First-principles data

Task: estimate the HSE06-D3(BJ)//r²SCAN+rVV10 with a ωB97M-V cluster correction result for the reaction O-SiH2(NEt2)* + NH3 → O-SiH(NH2)(NEt2)* + H2 (co-reactant's ligand exchange; following O-H* + SiH2(NEt2)2 → O-SiH2(NEt2)* + HNEt2; the grafted Si is bonded to one O of the surface) on α-cristobalite SiO₂(101) slab with 4.9 single Si–OH groups per square nanometer of surface (simulation box cross-sectional area: 1.63 nm2) (remark: r2SCAN+rVV10 missed its lab check on barriers; a higher saddle may lie on the way).
Answer: activation barrier (from the adsorbed state) 1.55 eV, transition-state energy (relative to the separated reactants) 0.85 eV and reverse barrier (from the adsorbed products) 1.62 eV

Q: What does DFT (r2SCAN) give for solute In atoms in palladium silicide (Pd₂Si) [P-62m] (rich limits from the elemental reference phases or the onset of spontaneous vacancy formation, neglecting secondary compound phases) (remark: not checked against measurements)?
A: The equilibrium activation energy of diffusion as an interstitial, from its most stable site (Pd-rich) is 4.89 eV and the equilibrium activation energy of diffusion as an interstitial, from its most stable site (Si-rich) is 3.06 eV.

Q: What does rev-vdW-DF2 on r²SCAN+rVV10 geometries give for the reaction Si-C + HCl → Si-Cl + H-C of one molecule with one Si-C bond in hydrogenated amorphous silicon carbide (SiC:H) with 42% H (modelled as Si40C44H60) (at one 1.95 Å bond picked as typical, with the attacked Si bonded to 1 H and 3 C, and the leaving C to 4 Si at angles of 108°, 109° and 110° to the bond) (remark: barely checked against measurements; the glass is a bond-switching model; probably about 0.2 eV too low, to judge by coupled cluster on molecules; the highest of 2 saddles; a higher saddle may lie on the way)?
A: The transition-state energy (relative to the free gas and the empty glass) is 2.88 eV and the activation barrier (from the molecule's lowest state beside the bond) is 2.09 eV.

Task: estimate the RPBE//rev-vdW-DF2 result for the reaction Ti(CH3CH(CH3)O)* + H* → Ti* + CH3CH(CH3)OH* on Si/Ti-terminated C54-TiSi2(131) (axes a < b < c) (remark: this method puts whole depositions too far uphill).
Answer: reaction energy (each species adsorbed separately) 1.12 eV

Task: estimate the PBEsol ΔSCF on r²SCAN+rVV10 geometries result for a C atom (bonded to H, 2 C and Ru; one of 8 alike) of intact adsorbed RuCp2 on bare Si₀.₅Ge₀.₅(100) slab with surface dimers buckled in a p(2 × 2) pattern (adsorbed at a surface density of 0.82 × 10¹⁴ per cm²) (remark: its lab check passed, but had no case like this; one random arrangement of the alloy; partly dissociated, with a bond stretched by over 18%; less sure, as electrons probably drifted into a level that the hole pulls down).
Answer: core-level C 1s binding energy (from the vacuum level of the adsorbate-free surface, calibrated to one measured line) 290.07 eV

Task: estimate the PBEsol on HSE06 geometries result for a defect pair of Zn on the Ga site and Mn on the Ga site in gallium nitride (GaN) (charge +1, spin 1, about Cs symmetry, nucleus: Zn with 4 N at 1.99 to 2.18 Å, part of the defect, 3.24 Å from the atom with the most spin).
Answer: quadrupole coupling eQVzz/h of ⁶⁷Zn 31.1 MHz and net spin on the atom (in its Voronoi cell) 0.008 electrons

Task: estimate the B3LYP-D4/C-PCM result for the first transition state in the aqueous cleavage of the Si-C bond of Si(OSiH3)(OH)2-CH3 (a cluster model of a low-k organosilicate) by OH⁻ with N(CH3)4⁺ (3 further explicit waters, etchant at 1 mol/L, its parts already together, associative path; at this point: Si-O forms).
Answer: Si-C distance (bond to the leaving group) 1.865 Å, magnitude of the imaginary frequency 169 cm-1, Si-O distance (forming bond) 2.363 Å and angle between the forming bond and the bond to the leaving group 83 degrees

Task: estimate the r²SCAN ΔSCF result for a Zn atom (with a share of the trapped electrons; neighbours O at 1.92, 1.98 and 2.34 Å; nearest metal Zn at 2.51 Å; 1.62 Å from the defect) at an O vacancy (charge 0; the missing O was bonded to 2 In and 2 Zn; nearest metals Zn at 1.5 Å, Zn at 1.6 Å, In at 2.3 Å, In at 2.6 Å and Zn at 2.9 Å) in amorphous indium zinc oxide with an atomic In:Zn ratio of 1:2 (remark: not checked against measurements; a learned potential made the glass).
Answer: core-level Zn 2p binding-energy shift (relative to its element's mean in the defect-free film) 0.13 eV

Q: What does DFT (r2SCAN) give for an O atom (bonded to 3 Ga; 3.18 Å from the defect) at an O vacancy (charge +2; the missing O was bonded to 3 Ga; nearest metals Ga at 2.1 Å, Ga at 2.5 Å, Ga at 2.8 Å, Ga at 3.1 Å and Ga at 3.2 Å) in amorphous indium gallium oxide with an atomic In:Ga ratio of 1:5 (remark: such values missed their lab check; a learned potential made the glass)?
A: The quadrupole coupling C_Q of ¹⁷O is 5.30 MHz and the field-gradient asymmetry η is 0.46.

Task: estimate the PBEsol on r²SCAN+rVV10 geometries result for a free-standing (001) film of 6 cation layers cut from polar orthorhombic (Pca21) ZrO2 (polar axis c, 1×2 cell, with 2 × (OH⁻ added on the positive face and H⁺ added on the negative face), doped with 2 Y for Zr and 1 O vacancy per 53 Å² cell, dopants in the outermost cation layer at the polarization's negative face) (remark: not checked against measurements; includes a lasting rearrangement of the host).
Answer: solution energy (taking up bixbyite Y2O3 and giving off monoclinic ZrO2) -0.324 eV per Y

Q: What does harmonic transition-state theory on r²SCAN+rVV10//rev-vdW-DF2 give for the reaction RuF₅* → RuF₄* + F* on Ru/Si-terminated CsCl-type RuSi(110) precovered with 10.3 F per nm² (slab area 0.97 × 10⁻¹⁴ cm² per cell) (remark: the same calculation in rev-vdW-DF2 missed its lab check on clean surfaces' barriers; the surface itself rearranges; the layer rearranges into a lower form than its reference; an adsorbed state may be short-lived; the layer has a lower arrangement that the search missed; counts from the reactant's rearranged layer; the top may be too high, as its layer is in a higher form than the reactant's; the search may have missed a lower arrangement of the layer; may include a further rebuilding of the surface; the layer is metastable; no saddle was found on the path; may be too fast, as any rise to the separated fragments isn't counted)?
A: The log10 of the forward rate constant in s⁻¹ (200 °C) is 9.9, the log10 of the forward rate constant in s⁻¹ (300 °C) is 10.6 and the log10 of the forward rate constant in s⁻¹ (400 °C) is 11.2.

Q: What does r²SCAN+rVV10 give for Mg-Ti co-doped h-BN-like AlN (8.33% Mg, 8.33% Ti of cation sites), constrained to be planar (lattice-matched in plane to wurtzite (0001), biaxially strained by +2%, one SQS supercell (Al₄₀Mg₄Ti₄N₄₈))?
A: The effective coordination number of Al is 4.0, the mean bond length of Al is 1.884 Å, the effective coordination number of Mg is 4.4, the mean bond length of Mg is 2.011 Å, the effective coordination number of Ti is 4.4 and the mean bond length of Ti is 1.933 Å.

Q: What does optB88-vdW//rev-vdW-DF2 give for adsorbed Al(CH₃)₃ on the Al-terminated (110) surface of Al₃Ti at a preadsorbed Al coverage of 17.1 atoms nm⁻² (slab area 1.4 × 10⁻¹⁴ cm² per cell) (remark: the same calculation in rev-vdW-DF2 missed its lab check on clean surfaces)?
A: The adsorption energy (negative if bound) is -0.80 eV.

Task: estimate the DFT-PBEsol result for zinc- and hafnium-codoped wurtzite AlN, with 16.7% and 16.7% of cation sites occupied, respectively ((0001) epitaxial film, -1% biaxial strain, alloy modeled by one Al₃₂Zn₈Hf₈N₄₈ SQS, polarization reversal of 48 formula units along the lowest path found without constraints) (remark: not checked against measurements).
Answer: switching barrier 77.0 meV per formula unit

Q: What does PBEsol on r²SCAN+rVV10 geometries give for TiO₂ in the rutile structure with Ti partially replaced by Lu and Ta (1 and 1, respectively, in 16 formula units) (lowest-energy arrangement identified, zero stress, space group Cm (No. 8), axes of the ideal rutile cell with a ≤ b) (remark: this method missed its lab check; the rutile cell can't hold a distortion that may lower it)?
A: The optical permittivity along a is 6.96, the optical permittivity along b is 6.96 and the optical permittivity along c is 8.21.

Q: What does DFT (r2SCAN) give for an O atom (bonded to 4 In; 3.81 Å from the defect) at an O vacancy (charge 0; the missing O was bonded to 2 In and 1 Ga; nearest metals Ga at 1.6 Å, In at 2.0 Å, In at 2.6 Å, In at 3.1 Å and In at 3.4 Å) in amorphous In-Ga oxide (In:Ga = 2:1) (remark: not checked against measurements; a learned potential made the glass; with the core hole its sign may differ)?
A: The initial-state O 1s binding-energy shift (relative to its element's mean in the defect-free film) is 0.03 eV and the initial-state O 1s binding-energy shift (relative to the same atom without the defect) is -0.03 eV.

Task: estimate the PBEsol ΔSCF on r²SCAN+rVV10 geometries result for an F atom (bonded to N; one of 3 alike) of intact adsorbed NF3 on β-Si₃N₄ (0001) surface without adsorbates (adsorbed at a surface density of 0.67 × 10¹⁴ per cm²) (remark: not checked against measurements; the surface is metastable, as it has a lower form; at best metastable, as a reacted form is lower; less sure, as electrons probably drifted into a level that the hole pulls down).
Answer: core-level F 1s binding-energy shift (relative to F bonded to N in gaseous NF3) -0.95 eV

Q: What does r²SCAN+rVV10 on rev-vdW-DF2 geometries give for an ordered monolayer of the carboxylic acid C3H6O2 (R-COOH → RCOO* + ½ H2, R = ethyl) on clean Ni(111) single-crystal surface (remark: this kind of calculation missed its lab check)?
A: The packing density with the lowest energy per molecule (out of 3.85, 4.81 and 5.5) is 4.81 molecules/nm².

Task: estimate the DFT (r2SCAN) result for Zn diffusion along the Σ3(112)[1-10] symmetric tilt GB in bcc Mo (remark: this method missed its lab check).
Answer: energy of the substitutional Zn above the most stable state of Zn there 0.00 eV and energy of the pair of substitutional Zn and a vacancy on Mo sites above the most stable state of Zn there 2.55 eV

Q: What does r²SCAN ΔSCF give for a defect pair of Sr on the Hf site and C on the O site in monoclinic HfO₂ [P2₁/c] (charge -2, on the O site with 3 Hf at 2.04 to 2.14 Å, atom: Sr with 6 O at 2.28 to 2.65 Å and 1 C at 2.63 Å, part of the defect) (remark: such values missed their lab check, which had only other elements)?
A: The core-level Sr 3d binding-energy shift (relative to Sr on Hf's site at charge -2) is 0.82 eV, the initial-state part of the Sr 3d shift (relative to Sr on Hf's site at charge -2) is 0.89 eV and the final-state (screening) part of the Sr 3d shift (relative to Sr on Hf's site at charge -2) is -0.07 eV.

Q: What does r²SCAN+rVV10 give for the reaction O-H* + O-TiCl3* → (O)2TiCl2* + HCl (later ligand exchange; following O-H* + TiCl4 → O-TiCl3* + HCl; the grafted Ti is bonded to one O and two OH of the surface) on hydroxylated hexagonal La2O3(0001), with 10.0 OH per nm² (1.20 nm² cell) (remark: this method missed its lab check on barriers; no saddle was found)?
A: The activation barrier is 1.53 eV.

Q: What does rev-vdW-DF2 on r²SCAN+rVV10 geometries give for one H2O molecule in amorphous In₂O₃ network (most favorable site in one cell, center to nearest glass atom 2.3 Å before insertion, shortest contact after insertion 1.50 Å for H–O) (remark: not checked against measurements; a learned potential made the glass; for the intact gas, which may also react with the glass; the energy may include a settling of the glass)?
A: The solution energy (from the free gas, negative if bound) is -1.03 eV.

Task: estimate the optB88-vdW//rev-vdW-DF2 result for the reaction Ru(dmpd)2* + O* → Ru(CH3C(CH)CHC(CH2)CH3)(dmpd)* + OH* on Ru(0001) (dmpd: 2,4-dimethylpentadienyl) (remark: this method puts whole depositions too far uphill).
Answer: reaction energy (each species adsorbed separately) -2.05 eV

Task: estimate the rev-vdW-DF2 result for the band of the antisymmetric deformation of CH3 bonded to N (4 modes per cell) at the reacting site after the step Si-H* + Mo(NtBu)2(NMe2)2 → Si-Mo(NtBu)2(NMe2)* + HNMe2 on Si(100)-(2×1), with one H on each dimer atom (1.2 nm² cell) (remark: the product may have lower forms).
Answer: harmonic wavenumber (intensity-weighted mean) 1430 cm-1

Task: estimate the DFT-PBEsol result for Cᵢ diffusion in zinc-blende BAs (path: the lowest for long-range travel, charge 0) (remark: a change of spin could lower the barrier; not checked against measurements).
Answer: lowest principal value of the saddle's elastic dipole less the ground state's orientation average (positive if it expands the crystal) -6.8 eV, middle principal value of the saddle's elastic dipole less the ground state's orientation average (positive if it expands the crystal) -4.6 eV and highest principal value of the saddle's elastic dipole less the ground state's orientation average (positive if it expands the crystal) 13.6 eV

Q: What does hybrid DFT (HSE06) give for C_N near the Al₂O₃/GaN(0001) interface (1.5 Å inside GaN from interface 1, Al₂O₃/GaN on the (0001) Ga face) (remark: one site in one model; includes a wider rearrangement of the stack; its depth differs with its charge; this method missed its lab check)?
A: The transition level above valence band of GaN (+4/+3) is 0.01 eV, the transition level above valence band of GaN (+3/0) is 0.84 eV and the transition level above valence band of GaN (+3/-1) is 0.82 eV.

Q: What does LC-ωPBE-D3(BJ)/SMD//B3LYP-D4 with no outer waters give for the aqueous equilibrium [Cr(C2H4NO2)(H2O)4]²⁺ + C2H4NO2⁻ ⇌ [Cr(C2H4NO2)2(H2O)2]⁺ + 2 H2O (ligand, in any protonation state: glycinate) (remark: the same calculation in ωB97M-V/SMD missed its lab check; the method's mean absolute error on like measurements is 10.4 log units)?
A: The log10 of the binding constant at 25 °C is 20.9.

Task: estimate the RPBE on rescaled rev-vdW-DF2 geometries result for Sc in place of one Zr atom 4.6 Å below the Si-terminated ZrSi2(021) surface (axes c < a < b) (remark: the same calculation in rev-vdW-DF2 missed its lab check on pure metals).
Answer: substitution energy (Sc taken from solid Sc, Zr returned to solid Zr) 0.43 eV

Q: What does rev-vdW-DF2 on r²SCAN+rVV10 geometries give for one Ne atom in amorphous Al₃O₃N network (at one cell's bottleneck, in a ring of 6 Al, 3 N and 3 O atoms, centred 1.12 Å from the nearest atom of the undisturbed glass, closest contact Ne to Al 2.12 Å) (remark: not checked against measurements; a learned potential made the glass; bonds of the glass change; the top is approximate, as no saddle converged)?
A: The barrier to permeation (highest point of the easiest path through the glass, relative to the free gas) is 3.65 eV and the barrier to diffusion (highest point of the easiest path through the glass, relative to the lowest site) is 2.88 eV.

Q: What does HSE06 on r²SCAN geometries give for an H on metal at an O vacancy holding two H (charge 0) in amorphous indium zinc oxide with an atomic In:Zn ratio of 5:1 (remark: such values missed their lab check, which had only other elements; a learned potential made the glass; some sites aren't minima in HSE06; some sites include a lasting rearrangement of the glass)?
A: The size of the quadrupole coupling C_Q of ²H (mean over the 5 sites where it's bonded to 1 In and 1 Zn) is 0.048 MHz.

Task: estimate the optB88-vdW//rev-vdW-DF2 result for the reaction TaH3Cp2* → TaH3(Cp)* + (Cp)* on N-terminated ε-TaN(10-11) (remark: the same calculation in rev-vdW-DF2 missed its lab check; an adsorbate's ring lies on the surface, and has nearly left its metal; it probably has a faster way to split).
Answer: activation barrier from the adsorbed reactant 0.52 eV

Task: estimate the RPBE on r²SCAN geometries result for a lattice P atom given an initial recoil energy in gallium phosphide (GaP) [F-43m] (PKA coordinated by 4 Ga, 144-atom supercell, 0 K, recoil direction [1 0.08 0.09], 55° from the direction to a bonded neighbor, impact parameter 1.4 Å with the Ga atom 4.3 Å ahead, single trajectory, PKA energy 15.7 eV) (remark: not checked against measurements).
Answer: potential energy over the perfect crystal's (at the trajectory's highest frame) 12.14 eV